Calculations on Be on Ni's site in amorphous Ni55W45 (mean over sites) with PBEsol on r²SCAN geometries (remark: not checked against measurements; a learned potential made the glass; only 2 sites gave a value; sites were chosen for an easy hop of the host's atom) yield an E<sub>bind</sub> to an adjacent Ni vacancy (> 0 for attraction) of -0.06 eV and a jump barrier into an adjacent nickel vacancy of 1.03 eV.
With r²SCAN, we obtain for Zn on Ni's site in amorphous Ni60Nb40 (mean over sites) (remark: not checked against measurements; a learned potential made the glass; only 2 sites gave a value; sites were chosen for an easy hop of the host's atom) an E<sub>bind</sub> to an adjacent Ni vacancy (> 0 for attraction) of 0.09 eV and a jump barrier into an adjacent nickel vacancy of 0.12 eV.